First-principles data

compound	case	theory	remark	binding energy offset of the ruthenium 3d5/2 photoemission peak from the substrate's own peak [eV]	ΔBE_initial(Ru 3d5/2) vs. substrate peak [eV]	screening component of the substrate-referenced ruthenium 3d5/2 binding-energy shift [eV]
bare RuAl(110) surface	surface Ru atom (bonded to H, 6 Al and 4 Ru, and to C and B of the adsorbate; 0.1 Å above the adsorbate-free surface's top heavy atom; one of 2 alike) beside intact adsorbed BMe3, coverage 1.00 per nm²	r2SCAN ΔSCF on r2SCAN+rVV10 geometries	its lab check passed, but had no case like this	0.19	0.28	-0.09